Simulation summary

[r2SCAN] diffusion of Be along the coincidence interface between Rh(111) and Ti-terminated TiN(111), 16:13 heterointerface supercell, azimuthal angle 13.9°, misfit strain of -0.4% and -0.4% accommodated in TiN (remark: this method missed its lab check; an idealized interface): relative stability of substitutional Be (energy above the lowest-energy Be state there) = 0.00 eV, energy of interstitial or interstitialcy Be above the most favourable Be configuration there = 1.03 eV